DFT results

formula  case  functional  remark  result
a-Al<sub>2</sub>SiO<sub>5</sub>  reaction Al-O + HF → Al-F + H-O of one molecule with one Al-O bond, typical-bond average, N = 2  PBE0-D3(BJ) on r2SCAN+rVV10 geometries  barely checked against measurements; a learned potential made the glass; probably about 0.2 eV too low, to judge by coupled cluster on molecules; the search is unsure in glasses with a metal; many such bonds gave no path; the molecule may have easier ways to react; a higher saddle may lie on the way; at some sites a higher saddle may lie on the way  saddle-point energy (isolated molecule + pristine glass taken as zero) 1.06 eV
amorphous oxide of Ga and Zn in the atomic ratio 1:5  O atom (bonded to 2 Ga and 1 Zn; 3.04 Å from the defect) at an O vacancy holding two H (charge 0; as two H on metals; the missing O was bonded to 2 Ga and 1 Zn; nearest metals Ga at 1.7 Å, Zn at 1.9 Å, Ga at 2.9 Å, Zn at 3.4 Å and Zn at 3.6 Å)  LAK on r2SCAN geometries  such values missed their lab check; a learned potential made the glass; includes a lasting rearrangement of the glass  nuclear quadrupole coupling constant C_Q of ¹⁷O 5.47 MHz
amorphous Si<sub>3</sub>N<sub>4</sub>, surface groups: 4.3 NH<sub>2</sub>/nm² + 4.3 NH/nm²  reaction RuO4 → RuO4* (in which the surface's Si-N bond parts) at a full inhibitor layer of 2,2,6,6-tetramethyl-3,5-heptanedione (enol) (bound by Hthd + NH2* → C11H19O2* + NH3; 1.7 per nm²), in-plane cell area 1.16 nm², pressure of the gas 10 Pa  transition-state theory on r2SCAN+rVV10  not checked against measurements; a structure isn't fully relaxed; from a constrained structure, not a true saddle; its edge-sharing tetrahedra may be unusually reactive; its electronic state is in doubt; one patch of a glass that a learned potential made; other bonds change too; the slab has a lower form; with estimated vibrations  log10 of the prefactor of the reaction from the adsorbed state in s⁻¹ at 250 °C 12.3; log10 of the first-order rate constant for reaction of the adsorbed species, in s⁻¹, at 250 °C -21.8
hydroxylated w-ZnO(0001) with a bridging OH density of 5.6 nm⁻²  band of the bend of OH bonded to Mo and Zn (the lower in wavenumber of 2 such; one mode per cell) at the reacting site after the step O-H* + MoO2Cl2 → O-MoO2Cl* + HCl, cell covering 1.1 square nanometres  rev-vdW-DF2  not checked against measurements; the slab has an unscreened polarization field; the product may have lower forms  infrared band strength per cell for out-of-plane polarisation 19 km/mol
freestanding (001)-oriented film of θ-phase Al<sub>2</sub>O<sub>3</sub> (C2/m, 6 cation layers thick)  Miller indices referred to a 11.8 × 2.9 × 5.6 Å cell, 2×1 surface cell, 3 H<sub>2</sub>O adsorbed per 34 Å² cell on each surface  r2SCAN+rVV10  not checked against measurements; some molecules are loosely bound and turn easily; sensitive to the arrangement of H  ⟨d(OH–cation)⟩ for OH shared by 2 cations (higher-vacuum-level surface) 1.85 Å; average Bader charge q(OH) at sites with 2 nearest-neighbour cations on the face of higher vacuum level -0.85 e; mean Bader charge of H2O bound to no cations (at the face with the higher vacuum level) 0.00 e
OH adlayer on Si-terminated NiSi<sub>2</sub>(111)  1.15 nm² of surface per periodic cell  rev-vdW-DF2  -  surface work function at 0.9 adsorbates/nm² 4.69 eV; layer-averaged Bader charge of the adsorbates at a surface density of 0.9 nm⁻² -0.80 e; surface work function at 3.5 adsorbates/nm² 4.78 eV; layer-averaged Bader charge of the adsorbates at a surface density of 3.5 nm⁻² -0.80 e; surface work function at 5.2 adsorbates/nm² 4.68 eV; layer-averaged Bader charge of the adsorbates at a surface density of 5.2 nm⁻² -0.80 e
Mn substituting for Al at the (211) twin boundary in θ-CuAl2  number of solute atoms per unit GB area = 1.36 nm⁻²  PBEsol + Landauer transport  the same calculation in r2SCAN missed its lab check on pure metals' clean boundaries; may include another fault beside the boundary; what a magnetic solute adds depends strongly on the functional; may not be converged  specific resistance, ↑ spin channel only 2.04 fΩ m²; specific resistance of the spin-down channel 1.94 fΩ m²
baddeleyite-type HfO<sub>2</sub>  Si substitutional on O (Si<sub>O</sub>), 4e Wyckoff site with mixed coordination by hafnium (3) and oxygen (1), ⟨d⟩ = 2.19 Å over all neighbours  HSE06  -  distance between Si and its nearest neighbor O in the +6 charge state 1.65 Å; Si displacement from the ideal lattice site, charge state +6 1.87 Å; distance between Si and its nearest neighbor O in the +4 charge state 1.66 Å; Si displacement from the ideal lattice site, charge state +4 1.37 Å; distance between Si and its nearest neighbor O in the +2 charge state 1.72 Å; Si displacement from the ideal lattice site, charge state +2 1.36 Å